Q: What does DFT (r2SCAN) give for monoclinic Na$_2$ScTiO$_4$ in P2/m?
A: The ⟨d$_{NN}$⟩ (Ti site, 6-fold coordination) is 2.087 Å.

Task: estimate the rev-vdW-DF2 result for monoclinic HfTiSe$_2$Te$_2$ in C2/m.
Answer: ⟨d$_{NN}$⟩ (Ti site, 6-fold coordination) 2.717 Å

Task: estimate the DFT (r2SCAN) result for Rh10TiGe5 in Pm.
Answer: ⟨d$_{NN}$⟩ (Ti site, 6-fold coordination) 2.631 Å

Q: What does DFT (r2SCAN) give for monoclinic TiOF$_2$ in C2/c?
A: The ⟨d$_{NN}$⟩ (Ti site, 6-fold coordination) is 1.918 Å.

Q: What does r2SCAN+rVV10 give for monoclinic TiTaSe$_4$ in C2/m?
A: The ⟨d$_{NN}$⟩ (Ti site, 6-fold coordination) is 2.564 Å.

Q: What does r2SCAN+rVV10 give for monoclinic Ti$_2$ZrSnS$_8$ in P2/m?
A: The ⟨d$_{NN}$⟩ (Ti site, 6-fold coordination) is 2.451 Å.

Q: What does r2SCAN+D3(BJ) give for Ti2Ta2Se7Te in Pm?
A: The ⟨d$_{NN}$⟩ (Ti site, 6-fold coordination) is 2.590 Å.

Task: estimate the r2SCAN+rVV10 result for monoclinic Ti$_3$HfSSe$_7$ in Cm.
Answer: ⟨d$_{NN}$⟩ (Ti site, 6-fold coordination) 2.554 Å